Within HSE06 on r²SCAN geometries, carbon on the aluminum sublattice at a threading mixed dislocation with b = 1/3⟨11-23⟩ in hexagonal AlN (space group No. 186) (Burgers vector 1/3⟨11-23⟩, line along [0001], glide plane (1-100), lowest core structure found, one defect per 10.0 Å of line) (remark: the same calculation in r2SCAN missed its lab check in Si; may not be converged with the cell's size) is found to have a dislocation binding energy of the defect with charge +1, positive if attractive of 4.40 eV and a dislocation binding energy of the defect with charge -1, positive if attractive of 5.15 eV.
A defect pair of a substitutional germanium atom and a substitutional selenium atom in Si (net spin 0 μB at charge +2 and 1 μB at charge +1) was studied in DFT (r2SCAN) (remark: such values missed their lab check), where its relaxation energy in charge state +2, from the equilibrium geometry of charge state +1 equals 0.03 eV, its Huang–Rhys factor in charge state +2, starting from the geometry of charge state +1 equals 0.82, its ħΩ (charge +2, +2/+1 configuration coordinate) equals 32 meV, its relaxation energy in charge state +1, from the equilibrium geometry of charge state +2 equals 0.03 eV, its Huang–Rhys factor in charge state +1, starting from the geometry of charge state +2 equals 0.81 and its ħΩ (charge +1, +2/+1 configuration coordinate) equals 32 meV.
Within RPBE on r²SCAN+rVV10 geometries, a shorted capacitor of polar (Pca21) Hf0.5Zr0.5O2 (001) between Ti-ended TiN(111) electrodes (8 cation planes thick, ordered alloy, rock-salt TiN strained to fit the film, abrupt single-domain model, polarization counted from cubic fluorite, with Nb in place of all the outermost cations and 1/2 O added for each outermost cation at its top interface, at the top electrode) (remark: the same calculation in r2SCAN+rVV10 missed its lab check; includes any change in the interface's bonding) is found to have an electron barrier with polarization pointing away from the electrode minus that with it pointing toward the electrode of 0.29 eV.
Within B3LYP-D4/C-PCM with no outer waters, aqueous [Sr(C3H3O4)(H2O)6]⁺ (dodecahedral, singlet, ligand bound by 2 carboxyl O, protonated at carboxyl O; ligand, in any protonation state: malonate) is found to have a largest harmonic wavenumber of 3850 1/cm.
Within ωB97M-V//ωB97X-D3(BJ), the gas-phase dissociative ionization e⁻ + AsH(NEtMe)2 → AsH(NEtMe) + NEtMe⁺ (rearranged) + 2 e⁻ (remark: not checked against measurements) is found to have a thermochemical onset at 0 K of 7.45 eV.
The reaction Si-O + HCl → Si-Cl + H-O of one molecule with one Si-O bond in a-SiO2 with a low mass density (at one 1.62 Å bond picked for a low transition state, with the attacked Si bonded to 4 O, and the leaving O to 2 Si at an angle of 129° to the bond, at the transition state) was studied in r²SCAN+rVV10 (remark: the glass is a bond-switching model; the attacked bond doesn't fully break), where its net Bader charge of the silicon atom under attack equals 3.23 e, its partial charge (Bader) on the leaving O equals -1.56 e, its Bader charge of the chlorine from the molecule equals -0.64 e and its QTAIM charge of the transferred H atom equals 0.59 e.
SiCl4 on Co/Si-terminated CoSi(100) with 1.3 iPr-amd nm⁻² preadsorbed (1.56 nm² cell, iPr-amd: N,N'-diisopropylacetamidinate) was studied in rev-vdW-DF2 (remark: this method missed its lab check on clean surfaces; the clean surface's cell may differ in width), where its weakening of adsorption relative to the clean surface (positive if weaker) equals 0.16 eV.
the gas-phase abstraction Rh(EtCp)(chd) + Br → Rh(cyclo[C(CHCH3)CHCHCHCH])(chd) + HBr (chd: 1,3-cyclohexadiene) was studied in PW6B95-D3(BJ)//ωB97X-D3(BJ) (remark: the same calculation in ωB97M-V missed its lab check on activation energies; the saddle lies below the separated products), where its Δ‡H at 298 K (doublet PES, referenced to separated reactants) equals -32.3 kJ mol⁻¹.
A defect pair of a selenium dopant on a phosphorus site and an indium-site vacancy in InP (in its lowest form at each charge) was studied in hybrid DFT (HSE06), where its relaxation volume in charge state -1 with the Fermi level at the valence band maximum equals -9.5 Å^3, its relaxation volume ΔV_rel of the -1 charge state, Fermi energy at the conduction band edge equals -23.7 Å^3, its min. slope of formation energy vs. (001) biaxial tensile strain across orientational variants of the defect, q = -1, E_F = VBM equals 28 meV/%, its maximum dE_f/dε over defect orientations for biaxial tensile strain in the (001) plane, q = -1, E_F at the VBM equals 43 meV/%, its strain sensitivity of the defect formation energy under [110] uniaxial tensile stress, signed minimum over orientations (q = -1, Fermi level at VBM) equals 6 meV/% and its maximum strain derivative of the defect formation energy over orientations, uniaxial tension along [110], charge state -1, Fermi level at the VBM equals 34 meV/%.
the reaction cyclo[C(CH2CH3)(O)CHCHCHCH]* → cyclo[C(CH2CH3)(O)CHCCHCH]* + H* on Ir(100) was studied in optB88-vdW//rev-vdW-DF2 (remark: the same calculation in rev-vdW-DF2 missed its lab check), where its activation barrier relative to the adsorbed reactant equals 1.00 eV.
the aqueous equilibrium [Ru(C2O4)2(H2O)2]⁻ + C2O4²⁻ ⇌ [Ru(C2O4)3]³⁻ + 2 H2O (ligand, in any protonation state: oxalate) was studied in r²SCAN-D4/SMD//B3LYP-D4 with no outer waters (remark: the same calculation in ωB97M-V/SMD missed its lab check; the method's mean absolute error on like measurements is 10.1 log units), where its binding constant expressed as log10 K at 25 °C equals 14.9.
Within LAK with a full core hole on r²SCAN geometries, an O atom (neighbours Ga at 1.83 Å (which has 4 O), Ga at 1.84 Å (5 O), Ga at 2.02 Å (5 O)) in amorphous In-Ga oxide (In:Ga = 1:5) (defect-free, quenched sample 4, 1 eV broadening, energy scale calibrated to ZnO's measured peak) (remark: not checked against measurements; a learned potential made the glass) is found to have an O K-edge XAS peak cross-section (1st of 3 peaks) of 0.83 Mb, an absolute height of the 2nd of 3 peaks in the oxygen K-edge absorption spectrum of 0.90 Mb and an absolute height of the 3rd of 3 oxygen K-edge absorption peaks of 0.39 Mb.